First-principles data

[HSE06] HfZrO4 [Pc], La on Zr's site, polar orthorhombic phase, Hf and Zr in alternate (001) planes, charge +2, spin 3/2, about C1 symmetry, nucleus: Zr with 7 O at 2.01 to 2.26 Å, 2.2 Å from the atom with the most spin (remark: a lower, rearranged state exists; the ground state is unsure; the defect's images may have set the spin's place; the isotropic part lacks core polarization): axial ⁹¹Zr hyperfine coupling b (A∥ = a + 2b) = 0.27 MHz
[r2SCAN+rVV10//PBE0-D3(BJ)] gas-phase reaction Al(C2H5)Cl2 → Al(C2H5)Cl + Cl (remark: not checked against measurements): reaction enthalpy at 298 K = 488.6 kJ/mol
[BEEF-vdW + harmonic transition-state theory on rescaled rev-vdW-DF2 geometries and vibrations] C out-diffusion at the Ru(0001) surface, 1.7 C atoms/nm², from the most stable subsurface site within 2.15 Å of the surface to the most stable surface site: log10 of the rate constant in s⁻¹ (200 °C) = 8.7, log10 of the rate constant in s⁻¹ (300 °C) = 9.4, log10 of the rate constant in s⁻¹ (400 °C) = 10.0
[optB88-vdW//r2SCAN+rVV10] a-Al2O3 with a surface OH coverage of 7.2 per nm², reaction O-H* + MoO2Cl2 → O-MoO2Cl* + HCl at a full inhibitor layer of butylamine (bound by BuNH2 + OH* → C4H10N* + H2O; 3.6 per nm²), 1.11 nm² supercell (remark: not checked against measurements; an unconfirmed saddle; one patch of a glass that a learned potential made; the slab has a lower form): transition-state energy (relative to the separated reactants) = -0.29 eV, activation barrier (from the adsorbed state) = 0.69 eV
[r2SCAN+rVV10] tetragonal (P42/nmc) Hf0.5Zr0.5O2 with Ba on 3.12% of the cation sites and compensating vacancies on 1.56% of the O sites, clamped to the polar phase's (001) plane at 0% biaxial strain, in its own lowest orientation, one quasi-random Zr16Hf15BaO63 cell (remark: not checked against measurements; the tetragonal cell is distorted, and is tetragonal only on average): calculated band gap (counting any defect levels) = 4.44 eV
[r2SCAN+rVV10] AlEt3 adsorbed on bare Cu(111), molecular adsorption, coverage 1.14 nm⁻²: shortest bond from adsorbate Al to surface Cu = 2.53 Å, shortest bond from adsorbate C to surface Cu = 2.16 Å, largest change in Al-C bond length on adsorption = 0.219 Å, largest change in C-H bond length on adsorption = 0.012 Å
[PBEsol + a wind-force scattering model] ScSi [Cmcm], exchange of a host Si atom with a neighboring Si vacancy, jump vector (-1, 0, 0) in fractional coordinates, jump length 3.99 Å (remark: the same calculation in r2SCAN missed its lab check; not relaxed in its magnetic state; its sign is often wrong in transition metals): electron-wind coefficient K, the wind's effective charge times the resistivity (negative if pushed along the electron flow) (current along the jump) = -226 μΩ cm
[harmonic transition-state theory on optB88-vdW//rev-vdW-DF2] the reaction cyclo[CCHCH(O)CHCHCH]* + O* → cyclo[CCH(O)CHCCHCH]* + OH* on W(110) (remark: the same calculation in rev-vdW-DF2 missed its lab check on barriers): log10 of the forward rate constant in s⁻¹ (200 °C, per site at unit coverages) = -7.8, log10 of the forward rate constant in s⁻¹ (300 °C, per site at unit coverages) = -4.1, log10 of the forward rate constant in s⁻¹ (400 °C, per site at unit coverages) = -1.6, log10 of the backward rate constant in s⁻¹ (300 °C, per site at unit coverages) = 8.8
[r2SCAN] TaSi2 [P6_222], tungsten on the tantalum sublattice at the (0001) stacking fault, R = 1/6[2-1-10] (remark: not checked against measurements): segregation energy (on the site nearest the fault plane, negative if bound) = -0.002 eV, segregation energy (on the lowest site near the fault, negative if bound) = -0.076 eV, change in the fault energy per 1% of sites (estimated for a dilute random solution) = -1.8 mJ/m²
[transition-state theory with Eckart tunneling on PBE0-D3(BJ)//ωB97X-D3(BJ)] vapor-phase ligand metathesis of RhCl(CO)2 with SiH(CH3)3 giving RhH(CO)2 and SiCl(CH3)3 (remark: not checked against measurements; overstated, as the saddle lies below the reactants): log10 of the rate constant in cm³ molecule⁻¹ s⁻¹ (100 °C, high-pressure limit) = -9.5, log10 of the rate constant in cm³ molecule⁻¹ s⁻¹ (200 °C, high-pressure limit) = -9.9, log10 of the rate constant in cm³ molecule⁻¹ s⁻¹ (300 °C, high-pressure limit) = -10.7, log10 of the rate constant in cm³ molecule⁻¹ s⁻¹ (400 °C, high-pressure limit) = -11.4
[LAK + Boltzmann transport with a constant relaxation time] WNiP2 [P63/mmc], r2SCAN structure (remark: the same calculation in r2SCAN missed its lab check on Hall coefficients for a constant mean free path): ordinary weak-field Hall coefficient at 295 K (negative if electron-like) (field along a) = 2.81 ×10⁻¹⁰ m³/C, ordinary weak-field Hall coefficient at 295 K (negative if electron-like) (field along c) = -10.6 ×10⁻¹⁰ m³/C, ordinary weak-field Hall coefficient at 295 K (negative if electron-like) (averaged over directions) = -1.66 ×10⁻¹⁰ m³/C
[transition-state theory on optB88-vdW//r2SCAN+rVV10] a-SiO2 with a surface OH coverage of 4.1 per nm², reaction O-H* + HfI4 → O-HfI3* + HI at a full inhibitor layer of butylphosphonic acid (bound by BuPO3H2 + OH* → PC4H10O3* + H2O; 3.4 per nm²), less one molecule per cell,, 1.45 nm² periodic slab, gas held at 10 Pa (remark: not checked against measurements; an unconfirmed saddle; one patch of a glass that a learned potential made; the slab has a lower form; with estimated vibrations): log10 of the rate constant of the reaction from the adsorbed state in s⁻¹ (250 °C) = -1.0
[HSE06 on r2SCAN geometries] amorphous phase of In-Ga-Zn-O with 2:3:1 cation stoichiometry, In atom (neighbours O at 2.05, 2.09, 2.13, 2.34 and 2.38 Å; nearest metal Ga at 3.18 Å; 2.23 Å from the defect) at an O vacancy (charge +1; the missing O was bonded to 2 In and 2 Ga; nearest metals Ga at 1.8 Å, Ga at 2.1 Å, In at 2.2 Å, In at 2.5 Å and Zn at 3.3 Å) (remark: not checked against measurements; a learned potential made the glass; this method's Ga and In couplings were 30 to 70% too small in two measured radicals; the isotropic part lacks core polarization; this form is never the stable one in HSE06): isotropic ¹¹⁵In hyperfine coupling = 167 MHz, principal ¹¹⁵In hyperfine value (smallest in size) = 158 MHz, principal ¹¹⁵In hyperfine value (middle in size) = 160 MHz, principal ¹¹⁵In hyperfine value (largest in size) = 182 MHz
[r2SCAN+rVV10//rev-vdW-DF2] the reaction NH3* + O* → NH2* + OH* on Co/Si-terminated CoSi(100) (remark: the same calculation in rev-vdW-DF2 missed its lab check; the energy of spin polarization is rev-vdW-DF2's; a lower minimum lies just before the saddle; the slab's lower magnetic state isn't used): activation barrier from the separately adsorbed reactants = 0.86 eV
[ωB97M-V//ωB97X-D3(BJ)] H-atom loss on electron ionization of gaseous SiHFBr2 (products: SiFBr2⁺ + H + 2 e⁻) (remark: not checked against measurements): thermochemical threshold energy at 0 K = 11.74 eV
[ωB97X-D3(BJ)] the product complex of the gas-phase abstraction NbBr5 + SiCl3 → NbBr4 + SiBrCl3, doublet: entropy at 298 K and 1 bar relative to the separated reactants = -159.4 J/(mol K), Nb-Cl distance (additional bond between the two reactants) = 3.00 Å, Nb-Cl Mayer bond order (additional bond between the two reactants) = 0.22, total Hirshfeld charge on the first reactant's atoms = -0.21 e, net spin population on the first reactant's atoms = 0.98